We ran ωB97M-V/C-PCM//B3LYP-D4 on Si–Cl bond cleavage in SiCl(OH)<sub>2</sub>-Cl by OH⁻ in aqueous solution (reactants plus 3 explicit H2O, etchant conc. 1 M, direct non-adduct route) (remark: this method missed its lab check) and found that its reactant-complex free energy at 25 °C, referenced to the free reactants is -49.8 kJ mol⁻¹, its free energy of activation for Si–O bond formation with Si–Cl bond cleavage and 3 hydrogen transfers at 25 °C, measured from the isolated reactants is -2.0 kJ mol⁻¹ and its Gibbs free energy of the product complex relative to the separated reactants at 25 °C is -146.0 kJ mol⁻¹.
We ran ωB97M-V/C-PCM//B3LYP-D4 on the aqueous cleavage of the Si-O bond of Si(CH3)3-OSi(OH)3 (a cluster model of a silylated oxide or low-k film) by NH2OH (by its O) (reactants plus 3 explicit H2O, etchant conc. 1 M, direct non-adduct route) (remark: this method missed its lab check) and found that its reactant-complex free energy at 25 °C, referenced to the free reactants is 19.0 kJ mol⁻¹, its Gibbs energy of the transition state relative to the separated reactants (Si-O forms and Si-O breaks, 25 °C) is 145.4 kJ/mol and its Gibbs free energy of the product complex relative to the separated reactants at 25 °C is 50.4 kJ mol⁻¹.
We ran ωB97M-V/SMD//B3LYP-D4 on the reaction of H<sub>3</sub>PO<sub>4</sub>(aq) with the low-k SiOCH model cluster Si(CH<sub>3</sub>)(OH)<sub>2</sub>-OSiH<sub>3</sub> that cleaves the Si–O bond (3 additional explicit water molecules, 1 M etchant, associative mechanism) (remark: this method missed its lab check) and found that its reactant-complex free energy at 25 °C, referenced to the free reactants is 23.6 kJ mol⁻¹, its Gibbs free energy of the first transition state (Si-O bond formation) relative to the separated reactants at 25 °C is 75.7 kJ mol⁻¹, its G(adduct intermediate) − G(separated reactants) at 25 °C is 71.7 kJ mol⁻¹, its G<sub>rel</sub> of transition state 2 (H transfer and Si–O bond rupture, 25 °C, zero at the isolated reactants) is 85.2 kJ mol⁻¹ and its Gibbs free energy of the product complex relative to the separated reactants at 25 °C is 23.9 kJ mol⁻¹.
We ran r2SCAN-D4/SMD//B3LYP-D4 on the Ge–Si bond-breaking reaction in the etching of SiGe by aqueous OH⁻ with N(CH<sub>3</sub>)<sub>4</sub>⁺, modeled by the Ge(SiH<sub>3</sub>)(OH)<sub>2</sub>-SiH<sub>3</sub> cluster (microsolvated by 3 additional H2O, c(preassociated etchant) = 1 mol/L, associative path) (remark: this method missed its lab check) and found that its reactant-complex free energy at 25 °C, referenced to the free reactants is -6.4 kJ mol⁻¹, its Gibbs free energy of the first transition state (Ge-O bond formation and 2 H transfers) relative to the separated reactants at 25 °C is 24.6 kJ mol⁻¹, its Gibbs free energy at 25 °C of adduct intermediate Int1 referenced to the infinitely separated reactants is 14.9 kJ mol⁻¹, its relative free energy of TS2 at 25 °C (Ge-Si cleavage, separated reactants taken as zero) is 66.1 kJ mol⁻¹, its ΔG(IM2) relative to isolated reactants (bond cleaved, new group on central atom, T = 25 °C) is 56.4 kJ mol⁻¹ and its ΔG‡ for H transfer via TS3 measured from the separated reactants at 25 °C is 55.5 kJ mol⁻¹.
When the aqueous cleavage of the Ga-O bond of Ga(OH)2(H2O)-OZn(OH)(H2O)2 (a cluster model of an oxide of In, Ga, Zn or Sn, such as IGZO or ITO) by acid hydrolysis with H3O⁺ (explicit solvation by 3 extra waters, 1 molar etchant, hydrolytic mechanism) is calculated with r2SCAN-D4/SMD//B3LYP-D4 (remark: this method missed its lab check; includes the metal's uptake of water; the metal may hold too few waters; forms with a further bridge, which can be much lower, were left out), the reactant-complex free energy at 25 °C, referenced to the free reactants is -49.2 kJ mol⁻¹, the transition-state Gibbs energy with respect to the separated reactants (Ga–O scission, 25 °C) is 14.9 kJ mol⁻¹ and the Gibbs free energy of the product complex relative to the separated reactants at 25 °C is -37.6 kJ mol⁻¹.
We ran PBE0-D3(BJ)/SMD//B3LYP-D4 on the aqueous cleavage of the Si-N bond of Si(NH2)F2-N(SiH3)2 (a cluster model of silicon nitride) by F⁻ (3 further explicit waters, etchant at 1 mol/L, associative path) (remark: this method missed its lab check) and found that its reactant-complex free energy at 25 °C, referenced to the free reactants is 27.1 kJ mol⁻¹, its Gibbs free energy of the first transition state (Si-F bond formation) relative to the separated reactants at 25 °C is 44.6 kJ mol⁻¹, its Gibbs free energy at 25 °C of adduct intermediate Int1 referenced to the infinitely separated reactants is -8.4 kJ mol⁻¹, its free energy of the second transition state (Si-O bond formation with 2 hydrogen transfers) with respect to the isolated reactants at 25 °C is 50.1 kJ mol⁻¹, its free energy of intermediate 2 (an adduct) with respect to the isolated reactants at 25 °C is -28.8 kJ mol⁻¹ and its Int3 adduct free energy vs. free reactants (25 °C) is 30.3 kJ mol⁻¹.
We ran LC-ωPBE-D3(BJ)/SMD//B3LYP-D4 on the aqueous cleavage of the Si-O bond of Si(OH)-O at a corner of the cage Si4O6, whose other corners bear H (a cluster model of SiO2) by acid hydrolysis with H3O⁺ (3 further explicit waters, etchant at 1 mol/L, associative path) (remark: this method missed its lab check; probably too high, as the hydronium must stay beside the bond) and found that its reactant-complex free energy at 25 °C, referenced to the free reactants is 32.5 kJ mol⁻¹, its Gibbs free energy of the first transition state (Si-O bond formation) relative to the separated reactants at 25 °C is 72.1 kJ mol⁻¹, its G(adduct intermediate) − G(separated reactants) at 25 °C is 57.5 kJ mol⁻¹, its ΔG(TS2, Si–O cleavage + 2 H transfers) vs. separated reactants at 25 °C is 66.3 kJ mol⁻¹ and its Gibbs free energy of the product complex relative to the separated reactants at 25 °C is -21.5 kJ mol⁻¹.
We ran ωB97M-V/SMD//B3LYP-D4 on the aqueous cleavage of the Si-N bond of SiCl(OH)2-NHSiH3 (a cluster model of nitride with leftover Cl) by water (associative pathway in pure water, 3 extra explicit H2O) (remark: this method missed its lab check) and found that its reactant-complex free energy at 25 °C, referenced to the free reactants is 9.1 kJ mol⁻¹, its Gibbs free energy of the first transition state (Si-O bond formation) relative to the separated reactants at 25 °C is 40.0 kJ mol⁻¹, its Gibbs free energy at 25 °C of adduct intermediate Int1 referenced to the infinitely separated reactants is 24.1 kJ mol⁻¹, its free energy of intermediate 2 (an adduct) with respect to the isolated reactants at 25 °C is 56.8 kJ mol⁻¹, its Int3 adduct free energy vs. free reactants (25 °C) is -8.8 kJ mol⁻¹ and its ΔG<sub>TS4</sub> relative to the sum of the isolated reactants (Si-N scission, T = 25 °C) is 7.7 kJ mol⁻¹.
We ran PBE0-D3(BJ)/SMD//B3LYP-D4 on Si–Si bond rupture on H₂O attack in aqueous medium (silicon represented by the cluster Si(SiH<sub>3</sub>)<sub>2</sub>F–SiH<sub>3</sub>) (associative pathway in pure water, 3 extra explicit H2O) (remark: this method missed its lab check) and found that its reactant-complex free energy at 25 °C, referenced to the free reactants is 19.0 kJ mol⁻¹, its G(adduct intermediate) − G(separated reactants) at 25 °C is 71.8 kJ mol⁻¹, its ΔG(25 °C) for separated reactants → TS2 (2 H transfers accompanying Si–Si cleavage) is 100.8 kJ mol⁻¹ and its Gibbs free energy of the product complex relative to the separated reactants at 25 °C is -55.0 kJ mol⁻¹.
When aqueous acid attack by H<sub>3</sub>O⁺ on cluster-modeled SiO<sub>2</sub> (Si(OH)<sub>3</sub>-OSi(OH)<sub>3</sub>) with hydrolytic Si-O bond rupture (no further explicit waters, etchant at 1 mol/L, associative path) is calculated with LC-ωPBE-D3(BJ)/SMD//B3LYP-D4 (remark: this method missed its lab check; with so few waters the separated reactants lie too high, so the etchant seems too reactive), the reactant-complex free energy at 25 °C, referenced to the free reactants is -18.8 kJ mol⁻¹, the Gibbs free energy of the first transition state (Si-O bond formation) relative to the separated reactants at 25 °C is 74.3 kJ mol⁻¹, the G(adduct intermediate) − G(separated reactants) at 25 °C is 48.9 kJ mol⁻¹, the relative free energy of TS2 at 25 °C (Si-O cleavage, separated reactants taken as zero) is 61.6 kJ mol⁻¹ and the Gibbs free energy of the product complex relative to the separated reactants at 25 °C is 26.3 kJ mol⁻¹.
When aqueous-phase oxidation by the HO<sub>2</sub>⁻ anion of the Ge–H bond in SiGe modeled as a Ge(SiH<sub>3</sub>)(OH)<sub>2</sub>–H cluster (3 additional explicit water molecules, 1 M etchant, single-step oxidation) is calculated with ωB97M-V/SMD//B3LYP-D4 (remark: this method missed its lab check), the reactant-complex free energy at 25 °C, referenced to the free reactants is 14.2 kJ mol⁻¹ and the Gibbs free energy of the product complex relative to the separated reactants at 25 °C is -369.9 kJ mol⁻¹.
When Si-Si bond oxidation by peracetic acid in water (Si cluster model SiF<sub>3</sub>-SiH<sub>3</sub>) (explicit solvation by 3 extra waters, 1 molar etchant, oxidation in more than one elementary step) is calculated with PBE0-D3(BJ)/SMD//B3LYP-D4 (remark: this method missed its lab check), the reactant-complex free energy at 25 °C, referenced to the free reactants is 30.8 kJ mol⁻¹, the ΔG‡(TS1) vs. separated reactants (Si–O formation + H transfer, 25 °C) is 37.2 kJ mol⁻¹, the G(adduct intermediate) − G(separated reactants) at 25 °C is 26.4 kJ mol⁻¹, the ΔG(TS2) vs. separated reactants (Si–O formation, Si–Si and O–O scission, H transfer, 25 °C) is 39.0 kJ mol⁻¹ and the Gibbs free energy of the product complex relative to the separated reactants at 25 °C is -496.4 kJ mol⁻¹.
We ran ωB97M-V/C-PCM//B3LYP-D4 on the aqueous cleavage of the Si-O bond of Si-OH at a corner of the cage Si4O6, whose other corners bear H (a cluster model of SiO2) by F⁻ (3 additional explicit water molecules, 1 M etchant, associative mechanism) (remark: this method missed its lab check) and found that its reactant-complex free energy at 25 °C, referenced to the free reactants is 8.8 kJ mol⁻¹, its Gibbs free energy of the first transition state (Si-F bond formation) relative to the separated reactants at 25 °C is 31.0 kJ mol⁻¹, its Gibbs free energy at 25 °C of adduct intermediate Int1 referenced to the infinitely separated reactants is -4.1 kJ mol⁻¹, its ΔG<sub>TS2</sub> relative to the free reactants (Si-O bond forming, T = 25 °C) is 14.9 kJ mol⁻¹, its free energy of intermediate 2 (an adduct) with respect to the isolated reactants at 25 °C is 9.6 kJ mol⁻¹ and its G(TS3, 3 H transfers) − ΣG(isolated reactants) at 25 °C is 50.6 kJ mol⁻¹.
When SiH(GeH<sub>3</sub>)<sub>2</sub>-H + H2O (aqueous Si-H cleavage, SiGe cluster model) (+3 explicit H2O, pure H2O, direct, no adduct) is calculated with r2SCAN-D4/SMD//B3LYP-D4 (remark: this method missed its lab check), the reactant-complex free energy at 25 °C, referenced to the free reactants is 19.2 kJ mol⁻¹, the Gibbs energy of activation Δ‡G from separated reactants (silicon–oxygen bond formation, silicon–hydrogen bond cleavage and 4 hydrogen transfers, T = 25 °C) is 115.0 kJ mol⁻¹ and the Gibbs free energy of the product complex relative to the separated reactants at 25 °C is -33.6 kJ mol⁻¹.
When the aqueous cleavage of the Ge-Ge bond of GeF3-GeH3 (a cluster model of germanium) by water (3 further explicit waters, in pure water, associative path) is calculated with PBE0-D3(BJ)/SMD//B3LYP-D4 (remark: this method missed its lab check), the reactant-complex free energy at 25 °C, referenced to the free reactants is 24.3 kJ mol⁻¹, the Gibbs free energy at 25 °C of adduct intermediate Int1 referenced to the infinitely separated reactants is 11.7 kJ mol⁻¹, the free energy of intermediate 2 (an adduct) with respect to the isolated reactants at 25 °C is 36.6 kJ mol⁻¹, the Gibbs energy of the third transition state relative to the separated reactants (Ge-Ge breaks and 2 H transfers, 25 °C) is 186.6 kJ/mol and the Gibbs free energy of the product complex relative to the separated reactants at 25 °C is 28.3 kJ mol⁻¹.
We ran ωB97M-V/SMD//B3LYP-D4 on the aqueous cleavage of the Si-Ge bond of SiH2(OH)-Ge(GeH3)3 (a cluster model of SiGe) by OH⁻ (3 further explicit waters, etchant at 1 mol/L, associative path) (remark: this method missed its lab check) and found that its reactant-complex free energy at 25 °C, referenced to the free reactants is -12.0 kJ mol⁻¹, its Gibbs free energy of the first transition state (Si-O bond formation) relative to the separated reactants at 25 °C is 41.2 kJ mol⁻¹, its Gibbs free energy at 25 °C of adduct intermediate Int1 referenced to the infinitely separated reactants is 9.3 kJ mol⁻¹, its relative free energy of TS2 at 25 °C (Si-Ge cleavage, separated reactants taken as zero) is 19.1 kJ mol⁻¹, its ΔG(IM2) relative to isolated reactants (bond cleaved, new group on central atom, T = 25 °C) is -55.1 kJ mol⁻¹ and its ΔG‡ for H transfer via TS3 measured from the separated reactants at 25 °C is -20.1 kJ mol⁻¹.
We ran LC-ωPBE-D3(BJ)/SMD//B3LYP-D4 on hydrolytic cleavage of the germanium–silicon bond of the SiGe model compound Ge(GeH<sub>3</sub>)<sub>2</sub>(OH)-SiH<sub>3</sub> by H2O in an aqueous medium (+3 explicit H2O, pure H2O, direct, no adduct) (remark: this method missed its lab check) and found that its reactant-complex free energy at 25 °C, referenced to the free reactants is 14.2 kJ mol⁻¹, its free-energy barrier from the separated reactants for Ge–O bond formation and Ge–Si bond cleavage with hydrogen transfer at 25 °C is 177.2 kJ mol⁻¹ and its Gibbs free energy of the product complex relative to the separated reactants at 25 °C is 2.4 kJ mol⁻¹.
When the aqueous cleavage of the Si-N bond of SiCl(OH)2-NHSiH3 (a cluster model of nitride with leftover Cl) by HF (3 additional explicit water molecules, 1 M etchant, associative mechanism) is calculated with r2SCAN-D4/SMD//B3LYP-D4 (remark: this method missed its lab check), the reactant-complex free energy at 25 °C, referenced to the free reactants is 12.1 kJ mol⁻¹, the Gibbs free energy of the first transition state (Si-F bond formation and 2 H transfers) relative to the separated reactants at 25 °C is 38.7 kJ mol⁻¹, the Gibbs free energy at 25 °C of adduct intermediate Int1 referenced to the infinitely separated reactants is 7.8 kJ mol⁻¹, the free energy of intermediate 2 (an adduct) with respect to the isolated reactants at 25 °C is -17.9 kJ mol⁻¹, the ΔG(separated reactants → Si-N cleavage TS3) at 25 °C is -3.0 kJ mol⁻¹ and the Gibbs free energy of the product complex relative to the separated reactants at 25 °C is -52.2 kJ mol⁻¹.
We ran r2SCAN-D4/SMD//B3LYP-D4 on the Si–C bond-breaking reaction of Si(OH)<sub>3</sub>-CH(SiH<sub>3</sub>)<sub>2</sub> (a cluster modeling SiC or SiCO) with OH⁻ in water (3 additional explicit water molecules, 1 M etchant, associative mechanism) (remark: this method missed its lab check) and found that its reactant-complex free energy at 25 °C, referenced to the free reactants is -18.2 kJ mol⁻¹, its Gibbs free energy of the first transition state (Si-O bond formation) relative to the separated reactants at 25 °C is 41.0 kJ mol⁻¹, its G(adduct intermediate) − G(separated reactants) at 25 °C is 21.9 kJ mol⁻¹, its ΔG of TS2 vs. separated reactants (Si–C cleavage + H transfer, 25 °C) is 59.2 kJ mol⁻¹ and its Gibbs free energy of the product complex relative to the separated reactants at 25 °C is -93.3 kJ mol⁻¹.
When aqueous-phase scission of the silicon–germanium bond in SiHF<sub>2</sub>-GeH<sub>3</sub> (a molecular model for SiGe) by the OH⁻ ion (3 additional explicit water molecules, 1 M etchant, associative mechanism) is calculated with r2SCAN-D4/SMD//B3LYP-D4 (remark: this method missed its lab check), the reactant-complex free energy at 25 °C, referenced to the free reactants is 32.7 kJ mol⁻¹, the Gibbs free energy at 25 °C of adduct intermediate Int1 referenced to the infinitely separated reactants is -54.0 kJ mol⁻¹, the relative free energy of TS2 at 25 °C (Si-Ge cleavage, separated reactants taken as zero) is -27.5 kJ mol⁻¹, the ΔG(IM2) relative to isolated reactants (bond cleaved, new group on central atom, T = 25 °C) is -51.1 kJ mol⁻¹, the ΔG‡ for H transfer via TS3 measured from the separated reactants at 25 °C is -54.3 kJ mol⁻¹ and the Gibbs free energy of the product complex relative to the separated reactants at 25 °C is -150.9 kJ mol⁻¹.
We ran ωB97M-V/C-PCM//B3LYP-D4 on hydrolytic cleavage of the germanium–silicon bond of the SiGe model compound Ge(SiH<sub>3</sub>)F<sub>2</sub>-SiH<sub>3</sub> by H2O in an aqueous medium (+3 explicit H2O, pure H2O, direct, no adduct) (remark: this method missed its lab check) and found that its reactant-complex free energy at 25 °C, referenced to the free reactants is 7.7 kJ mol⁻¹, its Gibbs free energy of the first transition state (Ge–O formation, Ge–Si cleavage and H transfer) relative to the separated reactants at 25 °C is 172.1 kJ mol⁻¹, its G<sub>rel</sub> of the intermediate after bond scission and attachment of a new group to the center (25 °C, reference: separated reactants) is 168.6 kJ mol⁻¹, its Gibbs free energy of TS2 (2 H transfers) relative to the separated reactants at 25 °C is 171.8 kJ mol⁻¹ and its Gibbs free energy of the product complex relative to the separated reactants at 25 °C is -5.6 kJ mol⁻¹.
When the aqueous cleavage of the Si-O bond of Si(CH3)3-OSi(OH)3 (a cluster model of a silylated oxide or low-k film) by HF with H3PO4 (3 additional explicit water molecules, 1 M preassociated etchant, direct pathway without adduct formation) is calculated with ωB97M-V/SMD//B3LYP-D4 (remark: this method missed its lab check), the reactant-complex free energy at 25 °C, referenced to the free reactants is 14.3 kJ mol⁻¹, the free energy of activation for Si–F bond formation with Si–O bond cleavage and 2 hydrogen transfers at 25 °C, measured from the isolated reactants is 91.4 kJ mol⁻¹ and the Gibbs free energy of the product complex relative to the separated reactants at 25 °C is 9.4 kJ mol⁻¹.
We ran LC-ωPBE-D3(BJ)/SMD//B3LYP-D4 on the aqueous cleavage of the Si-N bond of Si(NH2)(OH)2-NH2 (a cluster model of silicon nitride) by HF (3 further explicit waters, etchant at 1 mol/L, associative path) (remark: this method missed its lab check) and found that its reactant-complex free energy at 25 °C, referenced to the free reactants is -16.9 kJ mol⁻¹, its Gibbs free energy of the first transition state (Si-F bond formation) relative to the separated reactants at 25 °C is 11.8 kJ mol⁻¹, its G(adduct intermediate) − G(separated reactants) at 25 °C is -45.3 kJ mol⁻¹, its relative free energy of TS2 at 25 °C (Si-N cleavage, separated reactants taken as zero) is -24.2 kJ mol⁻¹ and its Gibbs free energy of the product complex relative to the separated reactants at 25 °C is -87.4 kJ mol⁻¹.
We ran ωB97M-V/C-PCM//B3LYP-D4 on the aqueous cleavage of the Ti-O bond of Ti(OH)3-OSi(OH)3 (a cluster model of a silicate of Ti) by HCl (3 further explicit waters, etchant at 1 mol/L, its parts already together, a path on which the metal first binds the new group) (remark: this method missed its lab check; includes the metal's uptake of water; the metal may hold too few waters; forms with a further bridge, which can be much lower, were left out) and found that its reactant-complex free energy at 25 °C, referenced to the free reactants is -20.4 kJ mol⁻¹, its Gibbs free energy of the first transition state (Ti-Cl bond formation) relative to the separated reactants at 25 °C is -30.2 kJ mol⁻¹, its free energy of intermediate 1 (bond not yet cleaved, new ligand other than water bound to the metal) at 25 °C with respect to the separated reactants is -29.6 kJ mol⁻¹, its G(TS2) − G(separated reactants) for H transfer at 25 °C is 9.4 kJ mol⁻¹, its ΔG(IM2) relative to isolated reactants (bond unbroken, new metal-bound group other than H₂O, T = 25 °C) is -0.9 kJ mol⁻¹ and its ΔG(separated reactants → Ti-O cleavage TS3) at 25 °C is 15.2 kJ mol⁻¹.